DFT results

EuTa2Os4Si2 [I4/mmm]
functional: r²SCAN
volume per atom: 17.0 Å3/atom

Li3AlS3 [P1]
functional: r²SCAN+rVV10
calculated electronic band gap: 4.07 eV

TiNb [Pm-3m]
functional: r²SCAN
magnetization M: 0.00 μB per atom

CuAl2PN4 [I-4]
functional: r²SCANh
magnetization M: 0.00 μB per atom

Au2ThCl6 [Ibam]
functional: r²SCAN+rVV10
magnetization M: 0.00 μB per atom

CrB-type ScSi [Cmcm]
functional: GGA-PBE
crystal density: 3.34 g cm⁻³
formation energy ΔE_cp relative to the most competing phases: -93 meV per atom
cohesive energy: 5.18 eV atom⁻¹
density of states at the Fermi level: 0.53 per eV per atom
experimental value: density = 3.36 g/cm³ (CrB type)

Li2AgAsSe4 [I-42m]
functional: GGA-PBEsol
calculated electronic band gap: 0.72 eV

Bi2O2Se [I4/mmm]
functional: r²SCAN+D4
crystal density: 9.55 g cm⁻³
formation energy ΔE_cp relative to the most competing phases: -61 meV per atom